Q: What does revTPSS give for the strontium copper palladium chloride Sr2CuPdCl8 [No. 69] (remark: not the ground state; doubtful: it includes the strain energy of another functional's geometry)?
A: The enthalpy of mixing ΔH_mix from the I4/mcm end members SrCuCl4 and SrPdCl4 is -0.119 meV atom⁻¹.